HSE run on tetragonal KTlSe [P4/nmm] finished: calculated band gap = 2.28 eV
HSE run on K2AgSbBr6 [Fm-3m] finished: calculated band gap = 1.43 eV
HSE run on LiInTiS4 [Imma] finished: calculated band gap = 1.44 eV
GW (G0W0 from r2SCAN) run on K2O [Pnma], start: r²SCAN finished: calculated band gap = 4.54 eV
HSE run on rhombohedral MgSnS3 [R-3] finished: calculated band gap = 2.33 eV
HSE run on PbICl [P-62m] finished: calculated band gap = 2.90 eV
HSE run on orthorhombic InHS2 [Pmn2_1] finished: calculated band gap = 1.91 eV
r²SCAN run on rhombohedral Sc2B2N [R-3m] finished: calculated band gap = 0.00 eV